Simulation summary

Crystal & Case & Functional & Remark & Segregation energy from a substitutional site in bulk Cu (negative if bound) (most stable site) [eV] \\
\hline
indium at the Σ19 (331)[1-10] symmetric tilt grain boundary in face-centered cubic copper & one solute atom per 1.11 nm² & DFT (r2SCAN) & this method missed its lab check & -0.47 \\